Computed values

With hybrid DFT (HSE06), we obtain for tetragonal BaSrMnZn₂As₂O₂ (I4mm, no. 107) (+1% biaxial strain in the (001) plane, other dimensions held) a net spin moment of 0.5 Bohr magnetons per atom.